the Bethe-Salpeter equation (on r2SCAN's bands, from G0W0's gap) gives HBO₂ (metaboric acid) in Cc (gap: G0W0) a calculated optical gap (first bright exciton, based on the G₀W₀ band gap) of 10.12 eV. the Bethe-Salpeter equation (on r2SCAN's bands, from G0W0's gap) predicts that CaO (calcia) has a calculated optical gap (first bright exciton, based on the G₀W₀ band gap) of 6.31 eV.